DFT results

At the r2SCAN level, diffusion of the pair of substitutional Cu and a vacancy on Co sites along the Σ11 (113)[1-10] symmetric tilt grain boundary in fluorite CoSi2 (remark: not checked against measurements) shows a segregation energy from the same defect in bulk CoSi2 (negative if bound) of -1.76 eV.